DFT results

[RPBE//r2SCAN+rVV10] (110) surface of NiF2, reaction Ni(C2H5)2* → Ni vacancy + Ni(C2H5)2(g) at a top Ni atom (originally bonded to 5 F), 1.20 nm² surface cell (remark: not checked against measurements; electrons also move or pair): energy to desorb the etch product = 0.08 eV
[rev-vdW-DF2] SiH3N(CH3)2/Si-terminated NbSi2(10-12) with an Cl precoverage of 9.1 nm⁻², surface cell area 1.53 nm² (remark: the surface itself rearranges; an adsorbed state may be short-lived; the layer has a lower arrangement that the search missed; the search may have missed a lower arrangement of the layer; may include a further rebuilding of the surface): r(C–N) within the adsorbate = 1.45 angstrom, r(N–Si) within the adsorbate = 1.72 angstrom, d_max(Si-H) within the adsorbate = 1.51 angstrom
[HSE06 on r2SCAN geometries] Ge (Fd-3m) with Zn on 1.56% of the Ge sites (6.8×10²⁰ cm⁻³), periodic array of neutral dopants, at the undoped r2SCAN lattice, no spin-orbit coupling, conduction band edge taken at L (remark: not checked against measurements): distance of EF below the VB edge (undoped host, equal number of holes, jellium countercharge) = 0.495 eV
[PBE0-D3(BJ)/SMD//B3LYP-D4] aqueous cleavage of the Si-C bond of SiF3-CH=CH2 (a cluster model of a low-k film, as made or after a plasma) by water, pure water, 3 explicit water molecules added, via the associative pathway (remark: this method missed its lab check): ΔG‡ at 25 °C (maximum rise in G from the reactants or any prior minimum) = 109.2 kJ mol⁻¹, per-bond log10 TST rate (rate in s⁻¹) in water alone at T = 25 °C = -6.3
[rev-vdW-DF2 with HSE06 band edges] rhombohedral Sb2Te3 in R-3m, B on Te's site, on the 6c site with 3 Sb neighbours at a mean 3.00 Å, with the pure elements as reservoirs (remark: an unsure finite-size correction; not checked against measurements): ground-state defect charge for EF − EV = Eg/2 = -1 e
[LAK on r2SCAN geometries] amorphous InGaZnO_x (In/Ga/Zn molar ratio 4/1/1), In atom (bonded to 5 O; to 4 O without the defect; 3.72 Å from the defect) at an O vacancy (charge +2; the missing O was bonded to 2 In and 1 Ga; nearest metals In at 2.0 Å, Ga at 2.1 Å, In at 2.7 Å, Zn at 3.1 Å and Ga at 3.1 Å) (remark: such values missed their lab check, which had only other elements; a learned potential made the glass): ¹¹⁵In nuclear quadrupole coupling constant (C_Q) = -234 MHz
[RPBE on r2SCAN geometries] Ru2Al3 in I4/mmm, Nb replacing Ru (remark: not checked against measurements): Nb impurity formation energy, referenced to bulk Nb and bulk Ru = 1.66 eV
[RPBE] lone Pd adatom on stepped Pt(111) at the B step (triangular microfacet) (remark: the same calculation in r2SCAN+rVV10 missed its lab check on metal adatoms; the program warned about an electronic state): E_ads(step foot) relative to the gas-phase atom (negative = exothermic) = -2.995 eV
[r2SCAN+rVV10] HBr adsorbate on a bare β-Si3N4(10-10) slab, associative (non-dissociative) adsorption at 0.76 nm⁻² (remark: not checked against measurements; at best metastable, as a reacted form is lower in r2SCAN+rVV10): adsorption energy (negative if bound) = -0.70 eV
[harmonic transition-state theory on optB88-vdW//rev-vdW-DF2] Cu(hfac)(cod)* → Cu(cyclo[CCH2CH2CHCHCH2CH2CH])(hfac)* + H* on Al-terminated θ-CuAl2(001) at 3.8 C2H5 per nm² precoverage, 1.83 nm² cell, cod: 1,5-cyclooctadiene, hfac: hexafluoroacetylacetonate (remark: the same calculation in rev-vdW-DF2 missed its lab check on clean surfaces' barriers; the barrier may be too high, as the path starts above the reactants' lowest state; the surface itself rearranges; the layer rearranges into a higher form than its reference, and a lower one may exist; may be too fast, as any rise to the separated fragments isn't counted): log10 γ (reaction probability per gas-phase collision with the surface, no blocking by the layer, 300 °C) = 0.0
[r2SCAN+rVV10 on rev-vdW-DF2 geometries] H–Si(110) (one H on each surface Si), ordered monolayer of the alkyne C20H38 (Si-H* + R-C≡CH → Si-CH=CHR*, R = octadecyl), areal density 3.19 nm⁻², 2-molecule supercell (remark: not checked against measurements): ΔE_rxn per molecule (vs uncoated surface + gas, negative if favourable) = -3.59 eV
[TASK] near-interface V_Al, SiO2 on the polar faces of Al0.25Ga0.75N, 3.9 Å into the Al0.25Ga0.75N from interface 2 (N-face (000-1) Al0.25Ga0.75N against SiO2), site bonded to 4 N (remark: one site in one model; the defect moves or rebonds away from this site; not converged with the cell's size; the same calculation in HSE06 missed its lab check): (+3/0) charge transition level above the VBM of Al0.25Ga0.75N = 0.32 eV